Simulation summary

r2SCAN+rVV10 gives Ti(OiPr)4 adsorbed on bare Si0.5Ge0.5(100), with buckled dimers (p(2×2)) (coverage 0.41 × 10¹⁴ cm⁻², molecular state) (remark: one random arrangement of the alloy) a shortest bond from adsorbate Ti to surface Ge of 2.77 Å, a shortest bond from adsorbate O to surface Si of 1.77 Å, a largest change in Ti-O bond length on adsorption of 0.277 Å, a largest change in C-O bond length on adsorption of 0.070 Å and a largest change in C-C bond length on adsorption of -0.013 Å.